DFT results

| Crystal | Symmetry | Case | Functional | Remark | Surface energy per unit area [J m⁻²] |
|---|---|---|---|---|---|
| Sb4Te3 | R-3m, no. 166 | (10-17)-oriented surface | r²SCAN+rVV10 | - | 0.38 |
| La3RhSn | Pnma, no. 62 | (1 0 2)-oriented surface | DFT (r2SCAN) | - | 0.87 |
| β-CaCr2O4 | - | (2 0 1)-oriented surface | DFT (r2SCAN) | may be polar | 2.05 |
| ordered GaSb0.125P0.875 | F-43m, no. 216 | (3 3 1)-oriented surface | DFT (r2SCAN) | may be polar | 0.99 |
| Li3LaAs2 | P-3m1, no. 164 | (0001)-oriented surface | r²SCAN+rVV10 | - | 0.70 |
| AgZn2InS4 | I-42m, no. 121 | (0 0 1)-oriented surface | r²SCAN+rVV10 | - | 0.77 |
| CuAuS | Cmcm, no. 63 | (1 3 0)-oriented surface | DFT (r2SCAN) | - | 0.37 |
| Sr2Pt2Cd | Immm, no. 71 | (0 1 1)-oriented surface | r²SCAN+rVV10 | - | 0.93 |